crystal & symmetry & theory & avg. NN distance at the Si site (10 neighbors) [angstrom] \\
\hline
Ca2Ga3Si & Cm & DFT (r2SCAN) & 2.974 \\